* AsSb3SeTe5 (space group Cm): DFT-LDA formation energy -0.03 eV per atom
* PbSrTi2O6 (space group Fm-3m): TASK (remark: doubtful) hole eff. mass (directional harmonic avg.) 2.150 m_0
* intermetallic NiFe (space group P4mm), (001) plane strained biaxially by -0.5%: PET-OMat-S (machine-learned potential) E$_{strain}$ 0.399 meV per atom, average in-plane stress (tensile positive) -1.164 GPa
* intermetallic CoPtPdNi (space group Cmmm), +1% [001] uniaxial strain: GGA-PBE net spin moment 0.80 μB/atom
* Zn$_{3}$GeSe$_{4}$, 2D sheet: GGA-PBE formation energy -0.12 eV per atom
* rubidium vanadium chloride (RbVCl$_{3}$) (space group P6$_{3}$/mmc), (0001) plane strained biaxially by +0.75%: MACE-MPA-0 (machine-learned potential) (remark: without LO-TO splitting) highest optical phonon frequency at Γ 253 cm⁻¹
* Ga4P3N (space group Cm), -1.2% biaxial strain in the (010) plane: GFN1-xTB (tight binding) volume per atom 19.9 A^3/atom
* CuPt-ordered GaInSb$_{2}$, -1.2% [0001] uniaxial strain: GGA-PBE volume per atom 33.1 A^3/atom